Calculations on the reaction Hf* + F* + SiI4(g) → HfI* + SiFI3(g) at a top Hf atom (originally bonded to 6 F) on amorphous form of HfF4 (surface unit cell of 1.39 nm²) with r2SCAN+rVV10 (remark: not checked against measurements; one site of one small amorphous model) yield a ΔE_uptake of the ligand of -0.27 eV. Calculations on the reaction Sn* + F* + H(Me2amd)(g) → Sn(Me2amd)* + HF(g) (Me2amd = N,N'-dimethylacetamidinate) at a top Sn atom (originally bonded to 6 F) on (001)-oriented SnF4 surface (surface unit cell of 1.65 nm²) with r2SCAN+rVV10 (remark: not checked against measurements) yield a ΔE_uptake of the ligand of -0.80 eV.